DFT results

ordered Hf$_{0.5}$Zr$_{0.5}$O$_2$ (Pc, monoclinic), N$_\text{O}$–Si$_\text{Hf}$, polar orthorhombic phase, Hf and Zr in alternate (001) planes, charge 0, spin 1/2, on the O site with 2 Hf and 1 Zr at a mean 2.11 Å, about C1 symmetry, nucleus: O with 2 Zr at 2.01 to 2.15 Å and 1 Hf at 2.17 Å, 2.91 Å from the atom with the most spin / DFT-HSE06 (remark: this charge is never the stable one; the sign means little, as η is near 1) / quadrupole coupling eQVzz/h of ¹⁷O: 1.72 MHz / field-gradient asymmetry η: 0.96
corundum (Al$_2$O$_3$), Ge$_\text{Al}$–O$_\text{i}$, charge 0, spin 1/2, about C1 symmetry, nucleus: O with 4 Al at 1.82 to 1.99 Å, 2.16 Å from the atom with the most spin / r²SCAN on HSE06 geometries (remark: this charge is never the stable one) / quadrupole coupling eQVzz/h of ¹⁷O: 1.97 MHz / net spin on the atom (in its Voronoi cell): 0.048 electrons
β-Ga$_2$O$_3$, N$_\text{O}$–S$_\text{O}$, charge 0, spin 1/2, on the O site with 3 Ga at a mean 1.91 Å and the O site with 3 Ga at a mean 1.87 Å, about C1 symmetry, nucleus: O with 3 Ga at 1.84 to 1.94 Å, 3.03 Å from the atom with the most spin / r²SCAN on HSE06 geometries (remark: this charge is never the stable one) / quadrupole coupling eQVzz/h of ¹⁷O: 6.24 MHz / net spin on the atom (in its Voronoi cell): 0.019 electrons
monoclinic HfO$_2$, In$_\text{Hf}$–Li$_\text{i}$, charge +1, spin 1/2, about C1 symmetry, nucleus: O with 3 Hf at 2.04 to 2.12 Å, 2.78 Å from the atom with the most spin / r²SCAN on HSE06 geometries / quadrupole coupling eQVzz/h of ¹⁷O: 0.80 MHz / net spin on the atom (in its Voronoi cell): 0.044 electrons
quartz-type GeO$_2$, Al$_\text{Ge}$–H$_\text{i}$, charge +1, spin 1/2, about C1 symmetry, nucleus: O with 1 Al at 1.69 Å and 1 Ge at 1.73 Å, 2.8 Å from the atom with the most spin / r²SCAN on HSE06 geometries (remark: HSE06, which gave the structure, may spread the hole too far) / quadrupole coupling eQVzz/h of ¹⁷O: -5.01 MHz / net spin on the atom (in its Voronoi cell): 0.084 electrons
hexagonal La$_2$O$_3$, Ge$_\text{La}$–O$_\text{i}$, charge +2, spin 1/2, about C1 symmetry, nucleus: O with 4 La at 2.35 to 2.41 Å and 1 O at 2.57 Å, 2.57 Å from the atom with the most spin / DFT-HSE06 (remark: the sign means little, as η is near 1) / quadrupole coupling eQVzz/h of ¹⁷O: -0.35 MHz / field-gradient asymmetry η: 0.98
monoclinic ZrO2 (P21/c), Sc on Zr's site next to a vacancy of O, charge 0, spin 1/2, on the O site with 3 Zr at a mean 2.09 Å, about C1 symmetry, nucleus: O with 4 Zr at 2.11 to 2.28 Å, 4.97 Å from the atom with the most spin / r²SCAN on HSE06 geometries (remark: the sign means little, as η is near 1) / quadrupole coupling eQVzz/h of ¹⁷O: -0.67 MHz
ZrSiO$_4$ (I4$_1$/amd, tetragonal), F$_\text{O}$ defect, charge 0, spin 1/2, about Cs symmetry, nucleus: O with 1 Si at 1.63 Å and 2 Zr at 2.20 to 2.26 Å, 2.26 Å from the atom with the most spin / DFT-HSE06 (remark: this charge is never the stable one; the sign means little, as η is near 1) / quadrupole coupling eQVzz/h of ¹⁷O: 2.93 MHz / field-gradient asymmetry η: 0.96
hafnon (HfSiO$_4$), Al$_\text{Si}$–Ti$_\text{Hf}$, charge +1, spin 1, about C1 symmetry, nucleus: O with 1 Si at 1.65 Å, 1 Hf at 2.18 Å and 1 Ti at 2.29 Å, 4.03 Å from the atom with the most spin / DFT-HSE06 (remark: the sign means little, as η is near 1) / quadrupole coupling eQVzz/h of ¹⁷O: 4.02 MHz / field-gradient asymmetry η: 0.98
rutile SnO2 (P42/mnm), Ga on Sn's site next to Ta on Sn's site, charge +1, spin 1/2, about Cs symmetry, nucleus: O with 1 Ga at 2.16 Å and 2 Sn at 2.19 to 2.21 Å, with the most spin / r²SCAN on HSE06 geometries / quadrupole coupling eQVzz/h of ¹⁷O: -9.20 MHz / net spin on the atom (in its Voronoi cell): 0.717 electrons
tetragonal SrTiO$_3$, Ir$_\text{Ti}$ defect, charge +1, spin 1, about C1 symmetry, nucleus: O with 1 Ir at 1.88 Å, 1 Ti at 2.13 Å and 2 Sr at 2.68 to 2.69 Å, 1.88 Å from the atom with the most spin / r²SCAN on HSE06 geometries (remark: some of the distortion may be the host's own) / quadrupole coupling eQVzz/h of ¹⁷O: -3.81 MHz / net spin on the atom (in its Voronoi cell): 0.279 electrons
cubic Y$_2$O$_3$ (Ia$\bar{3}$, cubic), Si$_\text{Y}$–V$_\text{O}$, charge 0, spin 1/2, on the Y site with 6 O at a mean 2.28 Å, about C1 symmetry, nucleus: O with 4 Y at 2.24 to 2.31 Å, 3.48 Å from the atom with the most spin / r²SCAN on HSE06 geometries (remark: this charge is never the stable one) / quadrupole coupling eQVzz/h of ¹⁷O: -0.82 MHz / net spin on the atom (in its Voronoi cell): 0.035 electrons